Computed values

Task: estimate the HSE06 result for Cs$_{2}$BiBr$_{5}$ (space group Pnma).
Answer: computed energy gap 3.9 eV

Q: What does r2SCAN give for Li6SrRh2 (space group P6/mmm)?
A: The density is 3.51 g cm⁻³, the energy above the lowest-energy combination of other phases is 75 meV/atom, the cohesion energy is 2.50 eV atom⁻¹ and the electronic density of states at the Fermi level N(E$_{F}$) is 0.27 per eV per atom.

Q: What does PBE give for YCBr (space group C2/m)?
A: The density is 4.16 g cm⁻³, the energy above the lowest-energy combination of other phases is 2 meV/atom, the cohesion energy is 5.58 eV atom⁻¹ and the electronic density of states at the Fermi level N(E$_{F}$) is 0.29 per eV per atom.

Task: estimate the r2SCAN result for YbCu$_{2}$Ge$_{2}$ (space group I4/mmm).
Answer: ρ$_{ph}$(300 K) along the best-conducting direction (r2SCAN) 7.85 micro-ohm cm, r2SCAN electrical resistivity anisotropy ratio (max/min) 1.47, electrical resistivity due to phonon scattering at 77 K, calculated with Ziman's formula and the r2SCAN functional 1.78 micro-ohm cm, temperature coefficient of the phonon-limited resistivity at room temperature in r2SCAN 0.356 % per K, Drude relaxation time at room temperature 20.3 fs and plasma energy ħω_p (r2SCAN) 4.91 eV

Q: What does r2SCAN give for CdAu$_{2}$O$_{4}$ (space group I4$_{1}$/a)?
A: The lowest optical phonon frequency at Γ is 71 cm⁻¹ and the ω$_{max}$(Γ) without LO-TO splitting is 630 cm⁻¹.

Q: What does r2SCAN give for TiSnO$_{4}$ (space group Cmmm)?
A: The computed min. direct gap is 2.21 eV.

Task: estimate the r2SCAN result for LiP (space group P3$_{2}$21).
Answer: electronic part of the relative permittivity (ε$_{el}$) 12.49

Task: estimate the PBEsol result for Lu$_{2}$NiIr (space group Fm-3m) (wavelength: 633, thickness: 10).
Answer: smallest eigenvalue of the plasma frequency tensor 5.57 eV, ω$_{p}$,mid/ω$_{p}$,max (principal values) 1, reflectance at 633 nm 49 %, negative of the ratio of the real to the imaginary part of the permittivity at 633 nm 0.26, CIELAB lightness 70 and a* value 8